First-principles data

We ran r2SCAN+rVV10 on the reaction N-Ti(C5H5)(NMe2)2* + NH3 → N-Ti(C5H5)(NH2)(NMe2)* + HNMe2 (co-reactant's ligand exchange; following N-H* + TiCp(NMe2)3 → N-Ti(C5H5)(NMe2)2* + HNMe2; the grafted Ti is bonded to one N of the surface) on TiN(111) capped by a complete NH layer occupying the next N layer's sites (lateral cell area of 0.93 nm²) and found that its R(H-N) in the transition-state geometry, new bond is 1.30 Å, its R(Ti-N) in the transition-state geometry, new bond is 2.18 Å, its TS bond length of the N–H bond that is cleaved is 1.25 Å, its TS bond length of the Ti–N bond that is cleaved is 2.25 Å and its lower bound on ν‡ (imaginary mode, absolute value) is 1174 cm⁻¹.
When the reaction O-H* + Ti(NMe2)4 → O-Ti(NMe2)3* + HNMe2 (first ligand exchange) on Si₀.₅Ge₀.₅(100) with OH-terminated Si and H-terminated Ge on every dimer, on alternate sides of the row (lateral cell area of 1.22 nm²) is calculated with r2SCAN+rVV10 (remark: one random arrangement of the alloy), the R(H-N) in the transition-state geometry, new bond is 1.32 Å, the R(Ti-O) in the transition-state geometry, new bond is 3.32 Å, the TS bond length of the O–H bond that is cleaved is 1.17 Å, the TS bond length of the Ti–N bond that is cleaved is 2.05 Å and the lower bound on ν‡ (imaginary mode, absolute value) is 513 cm⁻¹.